First-principles data

r²SCAN and r²SCAN+rVV10 predicts that Ba4CaTe5 [R-3m] has a static k value of 11.3. DFT (r2SCAN) predicts that Ga2(HPO3)3 [P63/m] has a static k value of 6.0. DFT (r2SCAN) predicts that BiMgO5As [P-1, no. 2] has a static k value of 12.6. r²SCAN and r²SCAN+rVV10 predicts that BaSrCa2Te4 [P2/m] has a static k value of 11.2. r²SCAN and r²SCAN+rVV10 gives GaSiTe [R-3m, no. 166] a static k value of 10.7. r²SCAN and r²SCAN+rVV10 predicts that PdGeSeS2 [C2/m, no. 12] has a static k value of 8.7. r²SCAN and r²SCAN+rVV10 gives AgC6F5 [Cmcm] a static k value of 3.6. PBEsol+U predicts that BaCu2O3 [Cmmm] has a static k value of 14.8. DFT (r2SCAN) gives lithium erbium tetraphosphate [C2/c, no. 15] a static k value of 6.3. r²SCAN and r²SCAN+rVV10 predicts that Cd2HgS3 [Cmc21, no. 36] has a static k value of 11.4. DFT (r2SCAN) predicts that Cs2KCo(CN)6 [P21/c] has a static k value of 5.2. r²SCAN and r²SCAN+rVV10 predicts that Ba2Bi2O2S3 [C2/m] has a static k value of 53.8. r²SCAN and PBEsol+U predicts that HfMnCu2S4 [I-42m, no. 121] has a static k value of 10.6. DFT (r2SCAN) predicts that Al12CaSi4O27 [P-3, no. 147] has a static k value of 11.5. r²SCAN and r²SCAN+rVV10 predicts that Tl3BSe3 [P21/m] has a static k value of 26.5. r²SCAN+U and HSE06 gives PtFeSbO6 [P-31c, no. 163] a static k value of 16.1. DFT (r2SCAN) gives olivine-type ScLiSiO4 a static k value of 11.1. r²SCAN and r²SCAN+rVV10 predicts that K3TaS4 [Pnma] has a static k value of 7.8. r²SCAN+U+rVV10 and HSE06 gives TiAl2Br8 [C2/c, no. 15] a static k value of 4.2. r²SCAN and r²SCAN+rVV10 predicts that AlLa3S6 [Cmc21, no. 36] has a static k value of 12.8. r²SCAN+U and HSE06 predicts that FeCr2O4 [I41/amd] has a static k value of 15.0. In the lab, FeCr2O4 (chromite, Fd-3m) shows a static permittivity of 11. DFT (r2SCAN) predicts that gamma-lithium iodate has a static k value of 6.5. In experiments on LiIO3 (P63), the static permittivity is 6.6 (for longitudinal-wave transducer element). r²SCAN and r²SCAN+rVV10 gives tungsten diselenide [P-6m2, no. 187] a static k value of 10.3. In experiments on WSe2 (P63/mmc), the static permittivity is 9 (along c). DFT (r2SCAN) predicts that V4SrCs2O12 [P4/mmm, no. 123] has a static k value of 7.5. DFT (r2SCAN) predicts that Al3GaO6 [P-1, no. 2] has a static k value of 8.9. DFT (r2SCAN) predicts that InP4N7 [Pmn21] has a static k value of 16.3. r²SCAN+U and HSE06 gives MnNiP2O7 [C2, no. 5] a static k value of 9.8. r²SCAN and r²SCAN+rVV10 gives Sr3GeO [Imma] a static k value of 28.2. r²SCAN and r²SCAN+rVV10 gives Sn2BeMgAs4 [I-4, no. 82] a static k value of 13.1. DFT (r2SCAN) gives KCO2N5 [P21/c, no. 14] a static k value of 4.4. r²SCAN and HSE06 predicts that CuVP2O8 [P21/m, no. 11] has a static k value of 9.7. DFT (r2SCAN) predicts that AlSiP3 [Pnma] has a static k value of 17.4.